First-principles data

When a two-atom system of uncharged Xe and Os in free space (lowest state found, classical two-body scattering using the repulsive portion of V(R), COM collision energy) is calculated with scalar-relativistic PBE0 (remark: not checked against measurements), the σm at 100 eV is 5.82 Å², the σm at 300 eV is 3.82 Å², the σm at 1000 eV is 2.20 Å² and the σm at 3000 eV is 1.24 Å². When a two-atom system of uncharged Fe and Cu in free space (lowest state found, classical two-body scattering using the repulsive portion of V(R), COM collision energy) is calculated with scalar-relativistic PBE0 (remark: not checked against measurements), the σm at 100 eV is 3.28 Å², the σm at 300 eV is 2.01 Å², the σm at 1000 eV is 1.07 Å² and the σm at 3000 eV is 0.566 Å².